Simulation summary

rev-vdW-DF2 predicts that CHCHC(ads) on Rh(111) has a d(C_ads–Rh_surf), shortest of 1.94 Å, a longest intra-adsorbate C-C bond length of 1.44 Å and a carbon–hydrogen bond length in the adsorbate of 1.10 Å.